{"compound": "asymmetric 45.0° grain boundary (4 -4 1)/(-1 -14 10) (Σ99) in CsCl-type RuAl", "method": "r²SCAN", "site-to-nucleus distance of the largest interstitial site [Å]": 2.23}